crystal; case; theory; remark; result
gaseous Ti(NMe2)⁻; anion of: (dimethylamido)titanium; ωB97M-V//ωB97X-D3(BJ); -; lowest-energy spin multiplicity 3
gaseous Zr(NEtMe)⁺; rearranged, cation of: (ethylmethylamido)zirconium; ωB97M-V//ωB97X-D3(BJ); -; lowest-energy spin multiplicity 3
gaseous Si(NC4H8); name: (pyrrolidino)silicon; ωB97M-V//ωB97X-D3(BJ); -; lowest-energy spin multiplicity 2
gaseous Mg(NMe2)⁻; anion of: (dimethylamido)magnesium; ωB97M-V//ωB97X-D3(BJ); -; lowest-energy spin multiplicity 1
gaseous RhCp(CO)(NCMe); NCMe: acetonitrile; ωB97M-V//PBE0-D3(BJ); -; spin multiplicity 2S+1 of the electronic ground state 1
gaseous WO2Cl⁺; cation of: chlorodioxotungsten; ωB97M-V//ωB97X-D3(BJ); -; lowest-energy spin multiplicity 1
gaseous Sb(NH2); name: amidoantimony; ωB97M-V//ωB97X-D3(BJ); a ground state's spin is unsure; lowest-energy spin multiplicity 3
gaseous W(SiH3O)2Cl2; -; ωB97M-V//ωB97X-D3(BJ); -; 2S+1 (ground state) 3
gaseous Sn(CF3); name: (trifluoromethyl)tin; ωB97M-V//ωB97X-D3(BJ); -; lowest-energy spin multiplicity 2
gaseous Ni(O)H⁻; anion of: hydridooxonickel; ωB97M-V//ωB97X-D3(BJ); -; lowest-energy spin multiplicity 3
gaseous Ru(SiH3)Cl3; -; ωB97M-V//ωB97X-D3(BJ); a species has a lower, rearranged form; 2S+1 (ground state) 3
gaseous FeF2(CO)2⁺; cation of: dicarbonyldifluoroiron; ωB97M-V//ωB97X-D3(BJ); a ground state's spin is unsure; lowest-energy spin multiplicity 6